According to PET-OMat-S (machine-learned potential), LuCo₂In [Pmma, No. 51] has a lowest optical phonon at the zone centre (negative if imaginary) of 68.45 cm⁻¹. According to PET-OMat-S (machine-learned potential), CeScNi₂Bi₂ [P4̄m2, No. 115] has a lowest optical phonon at the zone centre (negative if imaginary) of 62.15 cm⁻¹. At the DFT (PBEsol) level, cubic magnesium silicide (ε_[111] = +0.8%, uniaxial) shows a lowest optical phonon at the zone centre (negative if imaginary) of 258.1 cm⁻¹. At the MACE-MPA-0 (machine-learned potential) level, Bi₆O₈Se [R3̄, No. 148] shows a lowest optical phonon at the zone centre (negative if imaginary) of 13.72 cm⁻¹.